Within PBE+D3(BJ), a two-dimensional structure of indium phosphide (P4/nmm) (4-layer slab) is found to have an electron work function of 5.62 eV. In the lab, InP (zincblende, F-43m) shows a work function of 4.65 eV (5e+15 carriers per cm³, 300 K, n-type, photoemission).